the aqueous conversion of [In(NO3)3(H2O)3] (octahedral, singlet, ligand bound by 3 O) to [In(NO3)3(H2O)4] (capped trigonal prismatic, singlet, ligand bound by 3 O) (balanced by liquid water; ligand, in any protonation state: nitrate) was studied in ωB97M-V/SMD//B3LYP-D4 with no outer waters (remark: not checked against measurements), where its standard Gibbs energy change at 25 °C equals 21.5 kJ/mol.

P on O's site in monoclinic HfO2 (P21/c) (charge 0, spin 1/2, on the O site with 3 Hf at a mean 2.08 Å, about C1 symmetry, nucleus: O with 4 Hf at 2.14 to 2.31 Å, 2.98 Å from the atom with the most spin) was studied in DD-PBE0 on HSE06 geometries (remark: this charge is never the stable one), where its isotropic ¹⁷O hyperfine coupling a equals -13.9 MHz, its axial ¹⁷O hyperfine coupling b (A∥ = a + 2b) equals -3.42 MHz, its quadrupole coupling eQVzz/h of ¹⁷O equals -0.97 MHz and its net spin on the atom (in its Voronoi cell) equals 0.026 electrons.

Within rev-vdW-DF2//r²SCAN+rVV10, the removal of one surface atom as Mo(g) on Mo(110) slab, initially bare, with N surface coverage of 3.6 atoms per square nanometre (periodic surface cell, 0.84 nm² in area) (remark: not checked against measurements; an upper bound) is found to have a removal energy (at the easiest site found, with any ligands taken from the surface) of 7.86 eV.

Within PBEsol + a wind-force scattering model, the hop of a single Mn impurity into an adjacent Au vacancy in Au (Fm-3m) (2.92 Å hop along (0, 0.5, 0.5) in fractional coordinates) (remark: the same calculation in r2SCAN missed its lab check; the calculated sign isn't robust) is found to have an electron-wind coefficient K, the wind's effective charge times the resistivity (negative if pushed along the electron flow) (current along the jump) of -25 μΩ cm.

Within r²SCAN-D4/SMD//B3LYP-D4 with no outer waters, the aqueous conversion of [Ru(C3H2O4)2(H2O)2]⁻ (octahedral, doublet, ligand bound by 4 carboxyl O) to [Ru(C3H2O4)(C3H3O4)(OH)(H2O)2]⁻ (octahedral, doublet, ligand bound by 3 carboxyl O, protonated at carboxyl O) (balanced by liquid water; ligand, in any protonation state: malonate) (remark: not checked against measurements) is found to have a standard Gibbs energy change at 25 °C of 20.3 kJ/mol.

Within r²SCAN-D4/SMD//B3LYP-D4, Si-N bond breaking by acid hydrolysis (H3O⁺ in water, Si3N4 cluster model Si(NH2)3-N(SiH3)2) (associative attack at 1 molar etchant, with 3 more water molecules included explicitly) (remark: this method missed its lab check; in ωB97M-V/SMD it lies below a neighboring minimum, so is no barrier from that side) is found to have a Gibbs energy of the fourth transition state relative to the separated reactants (H transfer, 25 °C) of -35.4 kJ/mol.

A Cl atom (bonded to Hf; one of 4 alike) of intact adsorbed HfCl4 on amorphous Al2O3 bearing 7.2 fluorine atoms per square nanometer (adsorbed at a surface density of 0.90 × 10¹⁴ per cm²) was studied in r²SCAN+rVV10 (remark: one small patch, and a learned potential made the glass; the surface is metastable, as it has a lower form; at best metastable, as a reacted form is lower), where its bond length Cl-Hf equals 2.34 Å and its height above the adsorbate-free surface's top heavy atom equals 0.3 Å.

a reaction intermediate for the protolytic cleavage TaBr5 + N2H4 → Ta(NH2NH)Br4 + HBr (gas phase) (singlet state, with the old H-N and the new Ta-N as its only reacting bonds) was studied in ωB97X-D3(BJ), where its Ta-Br distance (bond that the reaction breaks) equals 4.48 Å, its Ta-Br Mayer bond order (bond that the reaction breaks) equals 0.03, its H-N distance (bond that the reaction breaks) equals 1.07 Å, its H-N Mayer bond order (bond that the reaction breaks) equals 0.80, its Ta-N distance (bond that the reaction forms) equals 2.18 Å and its Ta-N Mayer bond order (bond that the reaction forms) equals 1.21.

Ru(0001) slab with a CHC adsorbate layer (slab area 1.02 × 10⁻¹⁴ cm² per cell) was studied in RPBE//rev-vdW-DF2 (remark: at best metastable in rev-vdW-DF2), where its mean formation energy per adsorbate (9.8 per nm², against CH4(g) and H2(g)) equals 3.96 eV.

SiI2* → SiI* + I* on Si-terminated TiSi(210) (b < c < a) was studied in optB88-vdW//rev-vdW-DF2 (remark: the same calculation in rev-vdW-DF2 missed its lab check; the top lies below the separated reactants or products), where its energy of the transition state relative to the gas-phase reactant equals -2.84 eV.

Within HSE06 on r²SCAN geometries, an O vacancy holding one H (charge 0; as H on metal; the missing O was bonded to 1 In and 2 Ga; nearest metals Ga at 1.6 Å, Ga at 1.7 Å, In at 2.9 Å, Ga at 3.1 Å and Ga at 3.2 Å) in a-InGaO (In:Ga = 1:2) (remark: not checked against measurements; a learned potential made the glass; this form is never the stable one in HSE06) is found to have a standard deviation of the whole ESR pattern from In, Ga and H hyperfine splittings of 155.5 mT, a standard deviation of the whole ESR pattern from In, Ga and H hyperfine splittings (without the nucleus that adds most) of 63.7 mT and a participation ratio of the spin (as a share of a cell of about 180 atoms) of 0.039.

a Rh2Si(102) slab (Pnma) (outer planes as cut: Rh/Si/Si2/Si at depths of 0.0/0.2/0.4/0.6 Å, axes: 5.5 × 3.9 × 7.4 Å) was studied in optB88-vdW//rev-vdW-DF2 (remark: not checked against measurements), where its surface energy (at mid-range chemical potentials) equals 2.0 J/m2.

Within DFT-r2SCAN, Nb on Si's site in α-quartz SiO2 (P3221) (charge +1) (remark: such values missed their lab check) is found to have an initial-state O 1s binding-energy shift from the perfect crystal (mean over 4 atoms 1.8 Å from the defect's centre) of 1.90 eV, an initial-state O 1s binding-energy shift from the perfect crystal (mean over 2 atoms 3.5 Å from the defect's centre) of 0.88 eV, an initial-state O 1s binding-energy shift from the perfect crystal (mean over 2 atoms 3.6 Å from the defect's centre, the lower in value of 2 sorts there) of 0.91 eV, an initial-state O 1s binding-energy shift from the perfect crystal (mean over 2 atoms 3.6 Å from the defect's centre, the higher in value of 2 sorts there) of 0.98 eV and an initial-state O 1s binding-energy shift from the perfect crystal (one atom 4.0 Å from the defect's centre) of 0.66 eV.

A surface W atom (bonded to 2 H and 10 W; 0.1 Å above the adsorbate-free surface's top heavy atom) beside intact adsorbed H2 on bare W(110) (coverage 0.88 per nm²) was studied in r²SCAN on r²SCAN+rVV10 geometries (remark: partly dissociated, with a bond stretched by over 18%; at best metastable, as a reacted form is lower), where its Bader charge of W (ground state) equals 0.11 e and its Bader charge of W (with the core hole, counting its charge) equals -0.49 e.

An O atom (of a hydroxyl; neighbours Zn at 1.97 Å (which has 4 O), Zn at 2.01 Å (5 O), Zn at 2.05 Å (4 O); H at 0.980 Å; 0.98 Å from the defect) at interstitial H (charge +1; as a hydroxyl; nearest metals Zn at 2.3 Å, Zn at 2.4 Å, Ga at 2.5 Å, Zn at 2.5 Å and Zn at 2.6 Å) in a-GaZnO (Ga:Zn = 1:2) was studied in DFT-r2SCAN (remark: not checked against measurements; a learned potential made the glass; without the cell's charged background, about 0.2 eV higher per unit of positive charge; with the core hole its sign may differ), where its initial-state O 1s binding-energy shift (relative to its element's mean in the defect-free film) equals 1.16 eV and its initial-state O 1s binding-energy shift (relative to the same atom without the defect) equals 1.81 eV.

substitutional Si on Ni sites at the (101) twin boundary of MnP-type NiSi (areal concentration: one antisite defect in every 1.01 nm²) was studied in RPBE (remark: not checked against measurements; the fracture surfaces are metastable), where its Rice-Wang change in the work of separation per antisite atom (negative if embrittling) (antisite atom at its most stable site on either fracture surface) equals -0.81 eV.

The reaction N-H* + SiCl4 → N-SiCl3* + HCl on amorphous Si3N4 surface with 4.3 NH2 nm⁻² and 4.3 NH nm⁻² (1.16 nm² of surface per supercell) was studied in optB88-vdW//r²SCAN+rVV10 (remark: r2SCAN+rVV10 missed its lab check on barriers; its edge-sharing tetrahedra may be unusually reactive; one patch of a glass that a learned potential made; the slab has a lower form), where its transition-state energy (relative to the separated reactants) equals -0.51 eV.

Within HSE06 on r²SCAN geometries, an In atom (bonded to 6 O; 3.84 Å from the defect) at an O vacancy holding one H (charge -1; as H on metal; the missing O was bonded to 1 In, 2 Ga and 1 Zn; nearest metals Ga at 1.8 Å, In at 2.0 Å, In at 2.2 Å, Zn at 2.5 Å and In at 3.2 Å) in In-Ga-Zn oxide (amorphous, 1:2:1 metal atomic ratio) (remark: such values missed their lab check, which had only other elements; a learned potential made the glass; the structure isn't a minimum in HSE06; metals trap two of the electrons, and in HSE06 such forms are almost never as stable as charge +1) is found to have a quadrupole coupling C_Q of ¹¹⁵In of 134 MHz.

rocksalt MgO with 2 Mg replaced by Be in a supercell of 16 formula units (one quasi-random cell, (111) film at +1% biaxial strain, space group P1, pseudocubic axes a ≤ b ≤ c, single domain at 0 K and fixed strain) was studied in DFT (LDA) (remark: the same calculation in r2SCAN+rVV10 missed its lab check; r2SCAN+rVV10 misses the rise in permittivity seen in real (Be,Mg)O films), where its mean static permittivity equals 10.0, its static permittivity normal to the film equals 9.80, its static permittivity along a equals 9.75, its static permittivity along b equals 9.79 and its static permittivity along c equals 10.6.

anatase-structured TiO2 ((001) epilayer, biaxial strain -2%, SG I41/amd, parent anatase axes, a ≤ b) was studied in r²SCAN+rVV10 (remark: this method missed its lab check; r2SCAN+rVV10 missed a lab check of how strain shifts anatase's soft mode), where its soft-mode frequency along a equals 268 cm-1, its soft-mode frequency along b equals 268 cm-1, its soft-mode frequency along c equals 333 cm-1, its soft-mode share of the ionic permittivity along a equals 0.64, its soft-mode share of the ionic permittivity along b equals 0.64 and its soft-mode share of the ionic permittivity along c equals 1.

Within r²SCAN+rVV10, the reaction CH3* + H* → CH4(g) (recombinative desorption) at neighbouring atoms of two dimers in one row (Si-CH3 and Si-H) on Si(001)-(2×1) with all other surface sites capped by H (slab model with a 2.36 nm² lateral cell) is found to have a zero-point correction to the activation barrier of -0.12 eV.

the isolated neutral In–Re diatomic system (energies in the center-of-mass system, collision at zero impact parameter, lowest state found) was studied in scalar-relativistic ωB97M-V (remark: not checked against measurements), where its distance of closest approach (at 300 eV) equals 0.984 Å, its distance of closest approach (at 1000 eV) equals 0.741 Å and its distance of closest approach (at 3000 eV) equals 0.546 Å.

a shorted thin-film capacitor of wurtzite-structured AlN(0001) with Si-terminated NiSi2(111) as top and bottom electrodes (film thickness 8 cation planes, fluorite NiSi2 electrodes strained to the film, sharp interfaces, single domain) was studied in PBEsol on r²SCAN+rVV10 geometries (remark: not checked against measurements; the electrode is strained by up to 5.8%; an electrode reconstructed), where its out-of-plane electric field in the film (negative if it opposes the polarization) equals 5.2 MV/cm.

Within PW6B95-D3(BJ)//ωB97X-D3(BJ), the oxidative addition reaction Co(CO)2(NO) + H2O → CoH(OH)(CO)2(NO) in the gas phase (remark: the same calculation in ωB97M-V missed its lab check on transition metals' reaction enthalpies; spin-contaminated) is found to have a reaction enthalpy at 298 K of 96.6 kJ/mol.